Computed values

scalar-relativistic r2SCAN gives an isolated system of one neutral sodium atom and one neutral iridium atom (lowest electronic state found, spin-unrestricted) an expectation value of the total spin-squared operator S² at r = 0.25 Å of 0.00, an expectation value of the total spin-squared operator S² at r = 0.3 Å of 0.00, an expectation value of the total spin-squared operator S² at r = 0.35 Å of 0.00, an expectation value of the total spin-squared operator S² at r = 0.4 Å of 0.00, an expectation value of the total spin-squared operator S² at r = 0.45 Å of 0.00 and an expectation value of the total spin-squared operator S² at r = 0.5 Å of 0.00.
scalar-relativistic r2SCAN predicts that an isolated pair of neutral N and Te atoms (lowest electronic state found, spin-unrestricted) has an expectation value of the total spin-squared operator S² at r = 0.45 Å of 3.76, an expectation value of the total spin-squared operator S² at r = 0.5 Å of 3.76, an expectation value of the total spin-squared operator S² at r = 0.6 Å of 3.76, an expectation value of the total spin-squared operator S² at r = 0.7 Å of 0.76, an expectation value of the total spin-squared operator S² at r = 0.8 Å of 0.76 and an expectation value of the total spin-squared operator S² at r = 0.9 Å of 3.76.
scalar-relativistic r2SCAN predicts that an isolated pair of neutral Ar and Fe atoms (lowest electronic state found, spin-unrestricted) has an expectation value of the total spin-squared operator S² at r = 3 Å of 6.02.
scalar-relativistic r2SCAN gives an isolated system of one neutral germanium atom and one neutral xenon atom (lowest electronic state found, spin-unrestricted) an expectation value of the total spin-squared operator S² at r = 0.3 Å of 2.01, an expectation value of the total spin-squared operator S² at r = 0.35 Å of 1.00, an expectation value of the total spin-squared operator S² at r = 0.4 Å of 1.00, an expectation value of the total spin-squared operator S² at r = 0.45 Å of 6.00, an expectation value of the total spin-squared operator S² at r = 0.5 Å of 6.01 and an expectation value of the total spin-squared operator S² at r = 0.6 Å of 6.00.
scalar-relativistic r2SCAN predicts that an isolated system of one neutral barium atom and one neutral lutetium atom (lowest electronic state found, spin-unrestricted) has an expectation value of the total spin-squared operator S² at r = 2.6 Å of 3.86 and an expectation value of the total spin-squared operator S² at r = 2.8 Å of 3.91.
scalar-relativistic r2SCAN gives an isolated pair of neutral Kr and In atoms (lowest electronic state found, spin-unrestricted) an expectation value of the total spin-squared operator S² at r = 0.7 Å of 3.76, an expectation value of the total spin-squared operator S² at r = 0.8 Å of 0.77, an expectation value of the total spin-squared operator S² at r = 0.9 Å of 0.76, an expectation value of the total spin-squared operator S² at r = 1 Å of 0.76, an expectation value of the total spin-squared operator S² at r = 1.1 Å of 0.76 and an expectation value of the total spin-squared operator S² at r = 1.2 Å of 0.76.
scalar-relativistic r2SCAN gives an isolated system of one neutral hydrogen atom and one neutral lead atom (lowest electronic state found, spin-unrestricted) an expectation value of the total spin-squared operator S² at r = 1.3 Å of 0.75, an expectation value of the total spin-squared operator S² at r = 1.4 Å of 0.75 and an expectation value of the total spin-squared operator S² at r = 1.5 Å of 0.75.
scalar-relativistic r2SCAN predicts that an isolated system of one neutral oxygen atom and one neutral nickel atom (lowest electronic state found, spin-unrestricted) has an expectation value of the total spin-squared operator S² at r = 0.4 Å of 2.05, an expectation value of the total spin-squared operator S² at r = 0.45 Å of 2.05, an expectation value of the total spin-squared operator S² at r = 0.5 Å of 2.04, an expectation value of the total spin-squared operator S² at r = 0.6 Å of 2.03, an expectation value of the total spin-squared operator S² at r = 0.7 Å of 2.01 and an expectation value of the total spin-squared operator S² at r = 0.8 Å of 2.01.